r²SCAN+rVV10 gives the band of the Hf-N stretch of NH2 bonded to Hf (one mode per cell) at the reacting site after the step N-Hf(NH2)(NMe2)2* + NH3 → N-Hf(NH2)2(NMe2)* + HNMe2 (earlier: Hf(NMe2)4 binds at N-H and loses NMe2 as HNMe2, then NH3 replaces the grafted group's NMe2 with NH2, releasing HNMe2) on β-Si3N4(0001) with surface densities of 6.0 nm⁻² for NH2 and 6.0 nm⁻² for NH (1.5 nm² cell) (remark: not checked against measurements; the product may have lower forms; less sure, as it couples to atoms that were held) a surface-normal component of the infrared intensity per cell of 0.8 km/mol.

DFT-r2SCAN predicts that Ni at the Cu(111)/C-terminated 3C-SiC(-1-1-1) coincidence interface (one solute atom per 0.72 nm², matched at 13:9 surface cells, rotated by 13.9°, SiC strained by -1.4% and -1.4%) (remark: not checked against measurements; an idealized interface, with no sites tried inside the SiC; includes a transfer of charge that parted faces wouldn't have) has a solute free-surface segregation energy, SiC fracture surface vs bulk Cu substitutional site (negative if favourable) of 0.05 eV.

ωB97X-D3(BJ) gives gaseous RhCp(CO)(thf)⁻ (doublet, in loosely held pieces, anion of: carbonyl(cyclopentadienyl)(tetrahydrofuran)rhodium) a shortest d(Rh–C) of 1.800 angstrom.

DFT-r2SCAN predicts that a Be atom occupying a Ga lattice site adjacent to H at an interstitial site in zinc blende GaSb (charge 0, C3v symmetry) has a length of the Be–H bond at the defect center in a supercell of 64 lattice sites with single-k-point sampling of 1.575 angstrom and a total magnetic moment (spin contribution) of 0 μ_B.

r²SCAN+rVV10//rev-vdW-DF2 predicts that CO2 on Si-terminated tetragonal WSi2(112) with 12.9 preadsorbed O atoms per nm² (1.24 nm² cell) (remark: the same calculation in rev-vdW-DF2 missed its lab check on clean surfaces; the surface itself rearranges; the layer rearranges into a higher form than its reference, and a lower one may exist; may include a further rebuilding of the surface) has a binding energy to the surface (negative if bound) of -1.21 eV and an adsorption energy penalty vs. the clean surface (positive = weaker binding) of -0.09 eV.

DFT-HSE06 predicts that a Si atom occupying a Hf lattice site adjacent to a Si atom occupying a Hf lattice site in monoclinic HfO2 [No. 14] (charge +1, spin 1/2, about C1 symmetry, nucleus: Si with 5 O at 1.70 to 1.89 Å, part of the defect, 1.75 Å from the atom with the most spin) (remark: the isotropic part lacks core polarization) has a ²⁹Si isotropic hf coupling (A_xx + A_yy + A_zz)/3 of 18.2 MHz and an A_dip(²⁹Si) (A∥ = A_iso + 2A_dip) of -0.62 MHz.

r²SCAN+rVV10 on rescaled rev-vdW-DF2 geometries predicts that H in place of one W atom 1.5 Å below the W(100) surface (H sits at the side of the vacancy, whose formation is included) (remark: the same calculation in rev-vdW-DF2 missed its lab check on pure metals; metastable, as a structure with a displaced host atom lies over 1 eV lower) has a substitution energy of H for W, H from gaseous ½ H2, W returned to solid W of 2.28 eV and a seg. energy (ref. like site at depth 4.6 Å, negative favors this site) of -1.35 eV.

DFT-r2SCAN gives an In atom (bonded to 6 O; 2.54 Å from the defect) at an O vacancy holding two H (charge +2; as one H on metal and a hydroxyl; the missing O was bonded to 2 In and 2 Zn; nearest metals Zn at 1.9 Å, In at 2.4 Å, Zn at 2.7 Å, In at 2.7 Å and Zn at 3.1 Å) in amorphous In-Zn mixed oxide with a molar In-to-Zn ratio of 1:2 (remark: not checked against measurements; a learned potential made the glass; without the cell's charged background, about 0.2 eV higher per unit of positive charge; with the core hole its sign may differ) an initial-state indium 1s core-electron binding energy minus its mean value in the film without defects of 0.00 eV and an initial-state In 1s core-level binding energy shift relative to the same atom in the defect-free structure of 0.03 eV.

DFT-HSE06 predicts that an adatom of Fe on free-standing monolayer h-BN (remark: such values missed their lab check) has a (+1/0) CTL above the VBM of 1.40 eV, a (+1/0) charge transition level relative to the vacuum level of -5.17 eV, a (0/−1) CTL above the VBM of 5.31 eV and a (0/-1) charge transition level relative to the vacuum level of -1.26 eV.

HISS gives an Y atom occupying an In lattice site in c-In2O3 (on the In site with 6 O neighbours at a mean 2.19 Å, net spin 1 μB at charge +1 and 0 μB at charge 0) (remark: the host also self-traps holes; such values missed their lab check) an optical ionization energy (vertical) for hole detrapping from charge +1 of 2.02 eV.

optB86b-vdW on r²SCAN geometries predicts that solute Ge atoms in RhAl [No. 221] (rich limits set by the pure elements or spontaneous vacancies, ignoring other compounds) (remark: the same calculation in r2SCAN missed its lab check; this route is in doubt) has an equilibrium activation energy for diffusion by the Rh vacancy mechanism, relative to its most stable site (Rh-rich limit) of 8.53 eV, a Rh-rich equilibrium activation enthalpy of diffusion via V_Al, with its most stable site as the zero of energy of 1.71 eV, an Al-rich equilibrium activation enthalpy of diffusion via V_Rh, with its most stable site as the zero of energy of 3.34 eV and an equilibrium activation energy for diffusion by the Al vacancy mechanism, relative to its most stable site (Al-rich limit) of 3.44 eV.

DFT-PBEsol gives In diffusion along the symmetric tilt grain boundary of hcp Ru with boundary plane (10-12) and tilt axis [1-210] (remark: the same calculation in r2SCAN missed its lab check) an activation energy for migration of the In–vacancy pair on Ru sites along [1-210] of 2.81 eV and an activation energy for migration of the In–vacancy pair on Ru sites along [10-1-1] of 3.46 eV.

DFT-r2SCAN predicts that Mn on Zn's site in zinc-blende ZnS [F-43m] has a Bader charge on Mn for defect charge state q = 0 of 1.23 e.

DFT-HSE06 gives a near-interface V_O–F defect in the Al2SiO5/GaN(0001) stack (1.1 Å into the amorphous Al2SiO5 from interface 2, the N face, (000-1), of GaN against Al2SiO5) (remark: one site in one model; shallow levels aren't counted) a stable charge state for E_F from E_V to E_C in GaN of 1 e.

harmonic transition-state theory on r²SCAN+rVV10//rev-vdW-DF2 predicts that SiH4* → SiH3* + H* on Si-terminated IrSi(011) (b < a < c) with 5.7 F nm⁻² preadsorbed (1.57 nm² cell) (remark: the same calculation in rev-vdW-DF2 missed its lab check on clean surfaces' barriers; the surface itself rearranges; an adsorbed state may be short-lived; the layer rearranges into a lower form than its reference; the layer has a lower arrangement that the search missed; the saddle has no imaginary mode on a rigid slab; may be too fast, as any rise to the separated fragments isn't counted) has a common logarithm of the rate constant of the back reaction in s⁻¹ per site, at 300 °C and unit coverages of 2.6.

G0W0@ωB97X-D3(BJ)//ωB97X-D3(BJ) predicts that gaseous PtS2 (name: platinum disulfide) (remark: not checked against measurements; spin-contaminated) has an ionization energy of occupied level 7, counted from the highest, degenerate levels grouped of 21.3 eV and an ionization energy of occupied level 8, counted from the highest, degenerate levels grouped of 22.9 eV.

harmonic transition-state theory on rev-vdW-DF2 predicts that the reaction Ir(C2H4)2(Cp)* → Ir(C2H4)(Cp)* + C2H4* on Ir(211) precovered with 5.5 H per nm² (1.82 nm² cell) (remark: this method missed its lab check on clean surfaces' barriers; may be too fast, as any rise to the separated fragments isn't counted) has a log10 of the reactive sticking coefficient at 300 °C, neglecting site blocking by the layer of 0.0.

rev-vdW-DF2 gives an ordered monolayer of the thiol C6H6S (R-SH → RS* + H*, R = phenyl, H* on a surface anion) on bare GaN(10-10) (2.43 molecules per nm², 2 per cell) (remark: this kind of calculation missed its lab check; such tilts were far too large) an average inclination of the tails to the substrate normal of 74.5 degrees.

DFT-HSE06 predicts that a C atom occupying an O lattice site adjacent to a Si atom occupying a Hf lattice site in HfZrO4 [No. 7] (polar orthorhombic phase, Hf and Zr in alternate (001) planes, charge +1, spin 1/2, on the O site with 2 Hf and 1 Zr at a mean 2.11 Å, about C1 symmetry, nucleus: Zr with 7 O at 2.02 to 2.87 Å and 1 C at 2.45 Å, 2.45 Å from the atom with the most spin) (remark: the isotropic part is numerically unsure by about 3 MHz; the isotropic part lacks core polarization) has a smallest-magnitude principal value of the ⁹¹Zr hyperfine tensor of 13.8 MHz, a ⁹¹Zr hyperfine interaction tensor eigenvalue of second-largest magnitude of 14.7 MHz and an A(⁹¹Zr) principal value (largest in magnitude) of 16.6 MHz.

HSE06//r²SCAN+rVV10 predicts that the reaction HF(g) → HF(surface, split or whole) on Ge(100)-(2×1) passivated with one H per dimer atom (two per dimer) at an adsorbed HF coverage of 2.3 per nm² (1.28 nm² cell) (remark: r2SCAN+rVV10 missed its lab check on metals; a rebuilt layer, which a real surface needn't reach) has a coverage-averaged reaction energy, 0 → this coverage of -0.26 eV and an average ΔE of reaction over the coverage range from 1.6 per nm² to the present coverage of -0.27 eV.

PBEsol on HSE06 geometries gives Ni on Ti's site in rutile TiO2 [P42/mnm] (charge -2, spin 1, about D2h symmetry, nucleus: Ti with 6 O at 1.87 to 2.00 Å, 3.54 Å from the atom with the most spin, mean of 4 alike) a Voronoi atomic spin population ρ of 0.017 electrons.

transition-state theory on PBEsol gives a single Pd adatom at an A step (with a square microfacet) of Rh(111) (remark: the same calculation in r2SCAN+rVV10 missed its lab check on barriers) a single-path rate of adatom descent at the step via the hopping mechanism at 25 °C of 120 s⁻¹, a single-path rate of adatom descent at the step via the hopping mechanism at 100 °C of 13000 s⁻¹, a single-path rate of adatom descent at the step via the hopping mechanism at 250 °C of 2.8e+06 s⁻¹ and a single-path rate of adatom descent at the step via the hopping mechanism at 400 °C of 5.5e+07 s⁻¹.

r²SCAN+rVV10//rev-vdW-DF2 gives CH2N adsorbed on Al/Cu-terminated θ-CuAl2(101) (remark: the same calculation in rev-vdW-DF2 missed its lab check) a formation energy w.r.t. CH4(g) + NH3(g) + H2(g) of 1.21 eV.

rev-vdW-DF2//r²SCAN+rVV10 gives the reaction Mg(SCH3)2* + 2 H* (on O) → Mg vacancy holding 2 H + Mg(SCH3)2(g) at a top Mg atom (originally bonded to 5 O) on clean MgO(100) surface (1.41 nm² cell) (remark: not checked against measurements; a state may be metastable) a desorption energy of the etching product of 3.17 eV.

DFT-r2SCAN predicts that interstitial Ge in amorphous WSi2 (relaxed from the largest voids, mean over sites) (remark: a learned potential made the glass) has an electrons lost by Ge at its resting site (Bader analysis) of -0.16 e, a V_Bader(Ge) at the energy minimum of 16.0 Å^3, an atomic magnetic moment of Ge at a local energy minimum of 0 μ_B and a minimum interatomic distance to Ge at its resting site of 2.47 angstrom.

ωB97M-V//ωB97X-D3(BJ) predicts that the metathesis reaction SiHI2CH3 + Al(CH3)3 → SiI2(CH3)2 + AlH(CH3)2 in the gas phase has a κ_Eckart (highest TS, 100 °C) of 1, a κ_Eckart (highest TS, 200 °C) of 1, a κ_Eckart (highest TS, 300 °C) of 1 and a κ_Eckart (highest TS, 400 °C) of 1.

optB88-vdW//rev-vdW-DF2 predicts that CHCHNH2(ads) → CHCHNH(ads) + H(ads) on NiSi(010) (Ni/Si termination, b < a < c) (remark: not checked against measurements) has an energy change of the surface reaction, each species adsorbed on its own of -0.55 eV.

BEEF-vdW on rev-vdW-DF2 geometries predicts that an ordered monolayer of the phosphonic acid C8H19O3P (R-PO(OH)2 → RPO3H* + ½ H2, R = octyl) on pristine Re(0001) (remark: not checked against measurements; a small difference, which magnifies errors) has a differential reaction energy per molecule from 3.81 to 4.36 molecules/nm² (negative = favorable) of -2.1 eV and a differential reaction energy per molecule from 4.36 to 5.08 molecules/nm² (negative = favorable) of -1.3 eV.

ωB97M-V/SMD//B3LYP-D4 with 12 explicit outer waters and a learned potential's vibrations gives the aqueous conversion of [Y(NO3)(OH)(H2O)5]⁺ (dodecahedral, singlet, ligand bound by 2 O) to [Y(NO3)(OH)(H2O)6]⁺ (dodecahedral, singlet, ligand bound by 1 O) (balanced by liquid water; ligand, in any protonation state: nitrate) (remark: not checked against measurements; unsure by about 10 kJ/mol) a ΔG° at 25 °C of 0.0 kJ/mol.

RPBE on r²SCAN geometries predicts that Na at an interstitial site in NbSi2 [No. 180] (remark: not checked against measurements; it pushes an atom of Si off its site) has an E_sol(Na) vs. bulk Na of 6.10 eV.

ωB97M-V without VV10//ωB97X-D3(BJ) gives gaseous RhCp(CO)(thf) (name: carbonyl(cyclopentadienyl)(tetrahydrofuran)rhodium) a total dipole moment of 4.31 D.

DFT-HSE06 gives carbon substituting for oxygen together with added fluorine near the amorphous SiO2/amorphous InGaZnO4 interface (4.0 Å into the amorphous InGaZnO4 from interface 1) (remark: one site in one model; includes a wider rearrangement of the stack; an unsure charge correction; not checked against measurements) a passivation reaction energy referenced to F2 molecules, with the Fermi level at mid-gap of amorphous InGaZnO4 (negative = exothermic) of -2.28 eV and a passivation energy relative to HF less 1/2 H2, E_F at midgap of amorphous InGaZnO4 (negative if exothermic) of 0.63 eV.